CuP2VS6 (P2/c) by BEEF-vdW (remark: not the ground state) → magnetic moment per atom 0.2 μB/atom
chromium sulfide CrS (P63/mmc), under biaxial strain of +1.2% in the (0001) plane by HSE → magnetic moment per atom 0.0 μB/atom
titanium tin niobium selenide TiSn2NbSe8 (P3m1) by r²SCAN+D3(BJ) → compression modulus 36 GPa
LaPtSbO6 (P312), -0.8% biaxial strain in the (10-10) plane by B3LYP → theoretical min. direct gap 4.609 eV